DFT results

With hybrid DFT (HSE06), we obtain for the (101) surface of Zr2Co2Sn in P4/mbm (11.9 Å film) a mean density of states in a window of roughly ±0.2 eV centred on E$_F$ of 0.403 states/eV per atom. With DFT (PBEsol), we obtain for UPt in Cmcm, #63 a mean density of states in a window of roughly ±0.2 eV centred on E$_F$ of 2.192 states/eV per atom, a ⟨v$_F$⟩ of 1.323 10⁵ m/s and a near-E$_F$ spin polarization of 42.40 %. Calculations on the (110) surface plane of TiV$_4$Pt$_5$ in P4/mmm, #123 (d$_{slab}$ = 7.6 Å) with r2SCAN+D3(BJ) yield a mean density of states in a window of roughly ±0.2 eV centred on E$_F$ of 1.184 states/eV per atom. Calculations on the (0001) surface plane of Co$_2$Ni$_3$Cu in P$\bar{3}$m1, #164 (d$_{slab}$ = 12.1 Å) with SOGGA yield a mean density of states in a window of roughly ±0.2 eV centred on E$_F$ of 1.268 states/eV per atom, a near-E$_F$ spin polarization of -76.12 % and a largest on-site spin moment of 1.715 μB. With DFT (PBEsol), we obtain for the (001) surface plane of 3C-SrIrO$_3$ (d$_{slab}$ = 5.5 Å) a mean density of states in a window of roughly ±0.2 eV centred on E$_F$ of 0.645 states/eV per atom. Calculations on Ni$_4$AgAl$_5$ in P4/mmm, #123 with DFT (PBEsol) yield a mean density of states in a window of roughly ±0.2 eV centred on E$_F$ of 0.373 states/eV per atom. Calculations on the (100) surface plane of SnGe$_4$C in I$\bar{4}$m2, #119 (hydrogen-terminated film, 7.6 Å thick) with DFT (LDA) yield a mean density of states in a window of roughly ±0.2 eV centred on E$_F$ of 0.052 states/eV per atom. With DFT (r2SCAN), we obtain for the (110) surface plane of Mg$_5$Pd$_4$Sn in P4/mmm, #123 (d$_{slab}$ = 4.4 Å) a mean density of states in a window of roughly ±0.2 eV centred on E$_F$ of 0.340 states/eV per atom. Calculations on the (100) surface plane of Y$_2$Sc$_2$CSb$_2$ in I4/mmm, #139 (d$_{slab}$ = 6.7 Å) with hybrid DFT (HSE06) yield a mean density of states in a window of roughly ±0.2 eV centred on E$_F$ of 0.477 states/eV per atom. Calculations on the (100) surface plane of Ir$_8$Co in I4/mmm, #139 (d$_{slab}$ = 4.0 Å) with LDA+SOC yield a mean density of states in a window of roughly ±0.2 eV centred on E$_F$ of 1.392 states/eV per atom, a largest on-site spin moment of 1.339 μB and a maximum absolute local orbital moment of 0.048 μB. Calculations on the (110) surface plane of Ti$_2$RhS$_4$ in C2/m, #12 (d$_{slab}$ = 9.7 Å) with DFT (PBEsol) yield a mean density of states in a window of roughly ±0.2 eV centred on E$_F$ of 0.464 states/eV per atom. Calculations on NdIrSi3 in I4mm with DFT (PBEsol) yield a mean density of states in a window of roughly ±0.2 eV centred on E$_F$ of 1.096 states/eV per atom, a near-E$_F$ spin polarization of 74.42 % and a largest on-site spin moment of 3.167 μB. With DFT (LDA), we obtain for the (11$\bar{2}$0) surface plane of Co$_2$AuCu$_3$Sn$_6$ in P312, #149 (d$_{slab}$ = 10.6 Å) a mean density of states in a window of roughly ±0.2 eV centred on E$_F$ of 0.681 states/eV per atom. Calculations on the (11-20) surface of Ti4NiGaN2 in P-6m2 (4.4 Å film) with DFT (LDA) yield a mean density of states in a window of roughly ±0.2 eV centred on E$_F$ of 0.629 states/eV per atom. With DFT (PBEsol), we obtain for the (110) surface plane of CaLaAuZn in F$\bar{4}$3m, #216 (d$_{slab}$ = 10.3 Å) a mean density of states in a window of roughly ±0.2 eV centred on E$_F$ of 0.822 states/eV per atom. With DFT (PBEsol), we obtain for Ti$_2$VGe$_6$ in C222, #21 a mean density of states in a window of roughly ±0.2 eV centred on E$_F$ of 0.385 states/eV per atom, a polycrystalline shear modulus in the Voigt-Reuss-Hill approximation of 106.2 GPa, a Young's modulus (Voigt–Reuss–Hill average) of 252.4 GPa, a Hill-averaged Poisson ratio of 0.188, a v$_L$ (polycrystal) of 6.219 km s⁻¹ and a polycrystalline shear wave velocity of 3.854 km s⁻¹.